Simulation summary

Crystal & Symmetry & System & Theory & Result \\
\hline
PtCuGaAl & F-43m & - & hybrid DFT (HSE06) & calculated band gap 0.00 eV \\
Pt$_6$Te$_5$S & R32 & in the Pd$_6$Te$_5$S lattice & DFT (PBEsol) & density of states within about 0.4 eV of the Fermi level 0.540 states/eV per atom \\